Calculated properties

[r2SCAN+DMFT at 600 K, paramagnetic] tetragonal Sr4Nb3O10 in #139, double counting: following, kelvin: 600: paramagnet's gap by DMFT = 0.0 eV, mass enhancement by DMFT = 1.25, electronic heat capacity coefficient γ by DMFT, per formula unit = 13.9 mJ/(mol K²), paramagnet's largest lasting local moment along one axis by DMFT = 0.24 μB, largest instantaneous local moment along one axis by DMFT = 1.48 μB